With r2SCAN+rVV10 with HSE06 band edges, we obtain for substitutional Cr on the Mo site in 2H-molybdenum(IV) selenide (P63/mmc, hexagonal) (growth conditions chosen to minimise the dopant's formation energy, chemical potentials of -2.11 eV (Cr) and -2.27 eV (Mo) referenced to the elements) (remark: the defect may not keep this charge in a larger cell; not checked against measurements) a formation energy E_f of the defect with charge -2 for a Fermi level at the top of the valence band of 3.59 eV. With r2SCAN+rVV10 with HSE06 band edges, we obtain for Al on Zn's site in ZnTe (F-43m) (in the growth that favours it most, with chemical potentials relative to the elements of 0 eV for Al and -0.14 eV for Zn) (remark: not checked against measurements) a formation energy E_f of the defect with charge +1 for a Fermi level at the top of the valence band of -0.89 eV, a formation energy E_f of the defect with charge -1 for a Fermi level at the top of the valence band of 3.55 eV and a formation energy ΔEf with the Fermi level at the center of the bandgap of 0.27 eV. Calculations on a Ru interstitial defect in B-tantalum(V) oxide (C2/c, monoclinic) (under the most favourable growth conditions for the dopant, Δμ_Ru = 0 eV relative to the elemental phase) with r2SCAN with HSE06 band edges (remark: a lower state may be missing; not checked against measurements) yield a formation energy E_f of the defect with charge +3 for a Fermi level at the top of the valence band of -6.59 eV, a formation energy E_f of the defect with charge +2 for a Fermi level at the top of the valence band of -4.40 eV, a formation energy E_f of the defect with charge 0 for a Fermi level at the top of the valence band of 3.60 eV and a formation energy ΔEf with the Fermi level at the center of the bandgap of 0.34 eV. Calculations on substitutional B on the O site in tetragonal barium titanium oxide (P4mm, tetragonal) (site 1b, first shell 2 × Ti at 2.05 Å on average, in the dopant's best-case growth limit, with B at -0.75 eV and O at -4.61 eV versus their elemental reference phases) with r2SCAN with HSE06 band edges (remark: the perfect host is probably unstable at 0 K; an unsure finite-size correction; not checked against measurements) yield a formation energy E_f of the defect with charge +5 for a Fermi level at the top of the valence band of -12.01 eV. Calculations on a B interstitial defect in InAl7N8 (Cm, monoclinic) (chemically ordered alloy, μ_B − μ_B(element) = -2.55 eV) with r2SCAN with HSE06 band edges (remark: a lower state may be missing; an unsure finite-size correction; not checked against measurements) yield a formation energy E_f of the defect with charge +3 for a Fermi level at the top of the valence band of -1.21 eV, a formation energy E_f of the defect with charge -3 for a Fermi level at the top of the valence band of 21.95 eV and a formation energy ΔEf with the Fermi level at the center of the bandgap of 5.59 eV. Calculations on Sn on In's site in wurtzite InN (P63mc) (with chemical potentials relative to the elements of 0 eV for Sn and 0 eV for In) with r2SCAN with HSE06 band edges + a hydrogenic model with r2SCAN's band mass (remark: an unsure finite-size correction; not checked against measurements) yield a formation energy E_f of the defect with charge 0 for a Fermi level at the top of the valence band of -0.76 eV. With r2SCAN with HSE06 band edges, we obtain for a Na interstitial defect in rutile stannic oxide (P42/mnm, tetragonal) (under the most favourable growth conditions for the dopant, Δμ_Na = -1.57 eV relative to the elemental phase) (remark: a lower state may be missing; not checked against measurements) a formation energy E_f of the defect with charge +1 for a Fermi level at the top of the valence band of -0.68 eV and a formation energy ΔEf with the Fermi level at the center of the bandgap of 0.75 eV. With r2SCAN with HSE06 band edges, we obtain for P on S's site in zinc-blende CdS (F-43m) (in the growth that favours it most, with chemical potentials relative to the elements of -0.27 eV for P and -1.54 eV for S) (remark: not checked against measurements) a formation energy E_f of the defect with charge +2 for a Fermi level at the top of the valence band of 0.59 eV, a formation energy E_f of the defect with charge +1 for a Fermi level at the top of the valence band of 0.94 eV, a formation energy E_f of the defect with charge -1 for a Fermi level at the top of the valence band of 2.27 eV and a formation energy ΔEf with the Fermi level at the center of the bandgap of 1.22 eV. With HSE06 hybrid DFT, we obtain for a C interstitial defect in ferroelectric orthorhombic hafnium dioxide (chemical potentials referenced to the elemental phases) (remark: a lower state may be missing; not checked against measurements) a formation energy E_f of the defect with charge -1 for a Fermi level at the top of the valence band of 10.01 eV and a formation energy E_f of the defect with charge -2 for a Fermi level at the top of the valence band of 13.86 eV. Calculations on Li on In's site in ZnInGaO4 (R3m) (in the growth that favours it most, with chemical potentials relative to the elements of -2.91 eV for Li and -2.98 eV for In) with r2SCAN with HSE06 band edges (remark: not checked against measurements) yield a formation energy E_f of the defect with charge +1 for a Fermi level at the top of the valence band of 3.59 eV, a formation energy E_f of the defect with charge -2 for a Fermi level at the top of the valence band of 6.40 eV and a formation energy ΔEf with the Fermi level at the center of the bandgap of 3.38 eV. With HSE06 hybrid DFT, we obtain for a Zn interstitial defect in C-type yttrium(III) oxide (chemical potentials referenced to the elemental phases) (remark: a lower state may be missing; the guest may have taken a host atom's site; not checked against measurements) a formation energy E_f of the defect with charge -2 for a Fermi level at the top of the valence band of 14.71 eV. Calculations on a Mo interstitial defect in α-gallia (under the most favourable growth conditions for the dopant, Δμ_Mo = -0.09 eV relative to the elemental phase) with r2SCAN with HSE06 band edges (remark: a lower state may be missing; an unsure finite-size correction; the guest may have taken a host atom's site; not checked against measurements) yield a formation energy E_f of the defect with charge +6 for a Fermi level at the top of the valence band of -11.38 eV, a formation energy E_f of the defect with charge +5 for a Fermi level at the top of the valence band of -9.95 eV, a formation energy E_f of the defect with charge +4 for a Fermi level at the top of the valence band of -8.03 eV, a formation energy E_f of the defect with charge +3 for a Fermi level at the top of the valence band of -5.31 eV and a formation energy ΔEf with the Fermi level at the center of the bandgap of 1.24 eV. Calculations on substitutional Ta on the Ga site in CuAu-ordered GaAlAs2 (ordered alloy, at the chemical-potential limit that minimizes the defect formation energy, μ_Ta = -0.93 eV and μ_Ga = -0.57 eV referenced to the elements) with r2SCAN with HSE06 band edges (remark: not checked against measurements) yield a formation energy E_f of the defect with charge +2 for a Fermi level at the top of the valence band of 1.53 eV, a formation energy E_f of the defect with charge +1 for a Fermi level at the top of the valence band of 1.87 eV, a formation energy E_f of the defect with charge 0 for a Fermi level at the top of the valence band of 2.72 eV and a formation energy ΔEf with the Fermi level at the center of the bandgap of 2.72 eV. Calculations on interstitial P in wurtzite GaN (P63mc) (in the growth that favours it most, with chemical potentials relative to the elements of -0.78 eV for P) with r2SCAN with HSE06 band edges (remark: a lower state may be missing; the guest may have taken a host atom's site; an unsure finite-size correction; not checked against measurements) yield a formation energy E_f of the defect with charge +5 for a Fermi level at the top of the valence band of 0.48 eV. With r2SCAN+rVV10 with HSE06 band edges, we obtain for a Cr interstitial defect in Ge4Se3S (P-1, triclinic) (alloy with ordered site occupancies, growth conditions best suited to forming the defect, μ_Cr − μ_Cr(elemental) = -1.76 eV) (remark: a lower state may be missing; not checked against measurements) a formation energy E_f of the defect with charge +3 for a Fermi level at the top of the valence band of 1.46 eV, a formation energy E_f of the defect with charge +2 for a Fermi level at the top of the valence band of 1.53 eV, a formation energy E_f of the defect with charge +1 for a Fermi level at the top of the valence band of 2.04 eV, a formation energy E_f of the defect with charge 0 for a Fermi level at the top of the valence band of 3.12 eV and a formation energy ΔEf with the Fermi level at the center of the bandgap of 2.77 eV. With r2SCAN+rVV10 with HSE06 band edges, we obtain for interstitial B in AlSb (F-43m) (in the growth that favours it most, with chemical potentials relative to the elements of 0 eV for B) (remark: a lower state may be missing; the defect may not keep this charge in a larger cell; not checked against measurements) a formation energy E_f of the defect with charge +3 for a Fermi level at the top of the valence band of 4.16 eV.